{"formula": "tin germanide (SnGe13)", "sg": "No. 1", "case": "neutral Ge vacancy (VGe) (site 2 of 13), 28-atom supercell", "xc": "r2SCAN meta-GGA", "density of states within about 0.4 eV of the Fermi level [states/eV per atom]": 0.182}
{"formula": "Al2Ga2Pd3Sr2Zn", "sg": "No. 24", "xc": "BEEF-vdW", "density of states within about 0.4 eV of the Fermi level [states/eV per atom]": 0.531}